[binary-encounter-Bethe (BEB) theory on Hartree-Fock orbitals with an ωB97M-V threshold] gaseous GaMe2(iBu), name: isobutyldimethylgallium (remark: this method missed its lab check): peak electron-impact TICS = 19.8 Å²
[r2SCAN+rVV10//rev-vdW-DF2] the reaction Ta(CH3O)5(NH2)* → Ta(CH3O)4(NH2)* + CH3O* on N-terminated ε-TaN(10-11) (remark: the same calculation in rev-vdW-DF2 missed its lab check; an earlier saddle may be higher; no saddle was found on the path): E_max(proposed path) − E(adsorbed reactant) = 0.03 eV
[r2SCAN] CW [P-6m2, hexagonal], iridium-on-tungsten substitution (remark: not checked against measurements): dissolution energy of Ir with elemental bulk Ir and W as reference states = 1.90 eV
[DD-PBE0 on HSE06 geometries] wurtzite GaN [P6_3mc, hexagonal], defect pair of a sulfur-on-nitrogen substitution and a cadmium-on-gallium substitution, charge state +1, total spin 1/2, approximate point group C1: total cadmium spin population = 0.03 electrons, total gallium spin population = -0.03 electrons, total nitrogen spin population = 0.98 electrons, total sulfur spin population = 0.02 electrons
[HSE06] interstitially incorporated O close to where an amorphous Al2O3 film meets bixbyite-phase In2O3(001), 0.0 Å into the amorphous Al2O3 from interface 2, bonded to 1 Al + 1 In + 1 O at charge +2, bonded to 4 In at charge -2 (remark: one site in one model; a metastable level; this method missed its lab check): ε(+1/0) above E_V of bixbyite In2O3 = 1.07 eV, transition level below conduction band of bixbyite In2O3 (+1/0) = 1.53 eV, (+1/0) charge transition level above the a-Al2O3 VBM = 0.60 eV, E_c − E(+1/0), amorphous Al2O3 = 4.84 eV
[r2SCAN + transition-state theory with a kT/h prefactor] regular Si-Si bond near the SiO2/Si0.5Ge0.5(001) interface with Si0.5Ge0.5 strained to Si, 1.6 Å into the Si0.5Ge0.5 from interface 1, total charge 0, reaction: Si-Si + NH3 → Si-NH2 + H-Si (remark: one path at one site in one model; an end point may not be fully relaxed; the start differs between HSE06 and r2SCAN; not checked against measurements): log10(k_f/s⁻¹) with zero-point energy correction at 125 °C = -15.7, log10(k_f/s⁻¹) with zero-point energy correction at 400 °C = -3.8
[ωB97M-V/SMD//B3LYP-D4 with no outer waters and a literature proton hydration energy] the aqueous equilibrium [TiO(H2PO4)2(H2O)3] ⇌ [Ti(H2PO4)2(OH)3(H2O)]⁻ + H⁺, ligand, in any protonation state: phosphate (remark: this method missed its lab check; the method's mean absolute error on like measurements is 4.1 log units): acid dissociation exponent at 25 °C = -0.2, standard molar Gibbs energy of reaction at 25 °C = -1.1 kJ mol⁻¹
[ωB97M-V/SMD//B3LYP-D4] the aqueous cleavage of the Ge-N bond of GeF3-NHGe(OH)3 (a cluster model of the oxidised surface of a nitride of Ge) by HCl, 3 further explicit waters, etchant at 1 mol/L, its parts already together, associative path (remark: this method missed its lab check): ΔG(INT4) vs. separated reactants (adduct, 25 °C) = -52.3 kJ mol⁻¹, product-complex free energy at 25 °C, referenced to the free reactants = -64.2 kJ mol⁻¹
[rev-vdW-DF2] HI on Si-terminated tetragonal MoSi2(112) with 5.6 preadsorbed I atoms per nm², supercell area of 1.24 nm² (remark: the surface itself rearranges; the search may have missed a lower arrangement of the layer): total net Bader charge summed over the adsorbate atoms = -0.02 e, adsorption-induced work function shift Δφ = 0.12 eV, highest harmonic vibrational frequency of the adsorbate = 2086 1/cm
[HISS] oxygen vacancy near the HfO2/Ge(001) interface, 3.5 Å into the amorphous HfO2 from interface 2, the lower (001) face of Ge against HfO2, at a site bonded to 3 Hf, Fermi level at the VBM of Ge, against O2 molecules (remark: one site in one model; a lower structure may be missing; not checked against measurements): defect formation energy in charge state +2 = 2.17 eV
[TASK] P on Si's site near the interface of Si2N2O on Si(001), 3.5 Å into the Si from interface 1 (remark: one site in one model; shallow levels aren't counted; includes a wider rearrangement of the stack): most stable charge state over the full Si bandgap = 1 e
[TASK on r2SCAN geometries] β-Ga2O3 (space group C2/m) doped with 3.2×10²¹ cm⁻³ Re (8.33% substitution on the Ga sublattice), periodically repeated neutral dopants, site with 6 O neighbors, r2SCAN lattice constants of the pristine host, no SOC (remark: not checked against measurements): host-core-aligned shift of the valence band maximum (VBM) with doping = -0.090 eV, unfolded spectral weight of the valence band maximum = 97 %, Re-projected weight of the valence-band edge = 0.3 %, valence band edge spin splitting (minority minus majority) = 0.037 eV
[rev-vdW-DF2] bare Al(111), ordered monolayer of the phosphonic acid C12H27O3P (R-PO(OH)2 → RPO3H* + ½ H2, R = dodecyl), 3.63 molecules per nm², 1 per cell: number of tail bonds in the gauche conformation = 0 per cell, avg. no. of bonds to substrate = 2 per molecule, average O–Al bond length (molecule–surface) = 1.94 Å
[ωB97M-V//PBE0-D3(BJ)] the gas-phase reaction Sc(OEt)3 + H2O → Sc(OH)(OEt)2 + EtOH (remark: not checked against measurements): ΔG_rxn at 298 K and 1 bar = 1 kJ mol⁻¹, ΔG_rxn at 500 K and 1 bar = -4 kJ mol⁻¹, ΔG_rxn at 700 K and 1 bar = -11 kJ mol⁻¹
[r2SCAN+rVV10 on rescaled r2SCAN geometries] Al3Ru2 [I4/mmm, tetragonal], boron interstitial defect, p(B2H6) = p(H2) = 1 bar, assuming no compound formation (remark: not checked against measurements): log10 of the boron solubility (atoms per host atom) at 100 °C = -7.0
[ωB97M-V/SMD//B3LYP-D4] the aqueous cleavage of the Ge-Ge bond of GeH2(GeH3)-GeH3 (a cluster model of germanium) by HF2⁻, 4 further explicit waters, etchant at 1 mol/L, direct path with no adduct (remark: this method missed its lab check): G_rel of the reactant complex (RC) at 25 °C, with the infinitely separated reactants set to zero = 24.1 kJ mol⁻¹, G(intermediate) − G(separated reactants) at 25 °C (bond broken, new group on the center) = 141.9 kJ mol⁻¹
[r2SCAN+rVV10 on rev-vdW-DF2 geometries] clean Ta(110) single-crystal surface, ordered monolayer of the carboxylic acid C12H25NO2 (R-COOH → RCOO* + ½ H2, R = 11-aminoundecyl), molecular coverage 4.35 nm⁻², 1 per periodic cell (remark: not checked against measurements; a carboxylate has bent over, and binds through its carbon too): per-molecule reaction energy ΔE_r (from the uncoated surface and gaseous reactant, ΔE_r < 0 favorable) = -4.66 eV
[r2SCAN ΔSCF on r2SCAN+rVV10 geometries] fluorinated wurtzite ZnO(0001), with 5.6 bridging F per nm², C atom (in C3H9Si; bonded to 3 H and Si; one of 3 alike) of reacted SiMe3Cl (split into C3H9FSi (with F from the slab, with no bond to the surface) and Cl (on Zn)), surface concentration Γ = 0.92 nm⁻² (remark: not checked against measurements; the slab has an unscreened polarization field; other products may be lower): ΔE_B(C 1s) relative to C bound to one Si and 3 H in gaseous (CH3)3SiCl = -0.26 eV, initial-state component of the C 1s core-level shift (CLS) with respect to C bonded to 3 H and Si in the free SiMe3Cl molecule = 0.58 eV, final-state (screening) part of the C 1s shift relative to C bonded to 3 H and Si in gaseous SiMe3Cl = -0.84 eV
[rev-vdW-DF2//r2SCAN+rVV10] clean Si(001)-(2×1), reaction H2S(g) → SH* + H* (dissociative adsorption) at facing atoms of two dimer rows (bare Si and bare Si), 2.36 nm² supercell (remark: not checked against measurements; a state with two lone dangling bonds may have a lower, spin-polarized form): energy of reaction, from isolated reactants to product = -2.03 eV
[HSE06-D3(BJ)//r2SCAN+rVV10 with a ωB97M-V cluster correction] otherwise H-covered 4H-SiC(0001) with bilayer steps, reaction CH3* + H* → CH2* + H2(g) (elimination from an adsorbed fragment; the group's H leaves with the other site's H) at two neighbouring atoms of a step's edge (C-CH3 and C-H), 2.62 nm² cell (remark: not checked against measurements): ΔE_rxn (separated products) = 4.10 eV, ΔE_rxn (adsorbed products, before desorption) = 4.01 eV, desorption energy of the gaseous product = 0.09 eV
[HSE06 on r2SCAN geometries] non-crystalline In–Ga–Zn oxide with [In]:[Ga]:[Zn] = 2:1:1, O atom (bonded to 2 In and 1 Zn; to 3 In and 1 Zn without the defect; 2.06 Å from the defect) at interstitial H (charge +1; as a hydroxyl; nearest metals Zn at 2.6 Å, In at 2.7 Å, In at 3.0 Å, In at 3.0 Å and In at 3.0 Å) (remark: such values missed their lab check; a learned potential made the glass; includes a lasting rearrangement of the glass): ¹⁷O C_Q = 2.74 MHz
[ωB97M-V//r2SCAN+rVV10] LaF3(0001), ligand transfer F* + AlCl3 → Cl* + AlFCl2, which hands Cl to a top La atom (originally bonded to 9 F), 1.33 nm² cell (remark: r2SCAN+rVV10 missed its lab check on barriers; a higher saddle may lie on the way; a lower path may exist): activation barrier relative to the adsorbed state = 0.85 eV, saddle-point energy relative to the separated reactants = -1.46 eV, reverse barrier height referenced to the adsorbed products = 1.45 eV, overall energy barrier, desorption included (largest energy rise from any state to any later state) = 2.46 eV
[r2SCAN+rVV10] bond-switch-generated a-SiO2 of normal density, one HCl molecule, at one cell's bottleneck, in a ring of 7 Si and 7 O atoms, centred 2.27 Å from the nearest atom of the undisturbed glass, closest contact H to O 1.92 Å (remark: the glass is a bond-switching model; the top is approximate, as no saddle converged): distance covered in the barrier-crossing hop = 4.5 Å, maximum net displacement of a glass atom in the jump over the barrier = 0.5 Å, activation energy for that single hop out of the shallower well (coarser computational settings) = 0.60 eV, hopping barrier for that one jump from its deeper minimum, using coarser settings = 0.65 eV
[HSE06] monoclinic O2Zr [P2_1/c, monoclinic], defect pair of a scandium-on-zirconium substitution and a nitrogen-on-oxygen substitution, most stable geometry for each charge state (remark: the pair may not be bound; its two charges lie on unlike sites or axes; not checked against measurements): (−2/+1) CTL above the VBM = 2.18 eV, pressure coefficient of ε(+1/-2) − E_V = 3 meV/GPa, shift per unit pressure of the (+1/-2) trap depth measured from the conduction band edge, E_C − E_T = -6 meV/GPa